Calculated properties

At the PBEsol level, cleavage along a (0001) plane doped with Ca at Co sites in Co (cobalt) (#194) (Ca coverage 4.78 atoms nm⁻² or 1 per 4 primitive 1×1 cells, no net cell charge, cleavage through a 1.98 Å interlayer gap) (remark: this method missed its lab check) shows a change in relaxed work of separation per Ca atom (bulk-to-surface segregation energy, negative if embrittling) of -3.96 eV and a relative change in relaxed work of separation with respect to the pure crystal of -59.8 %.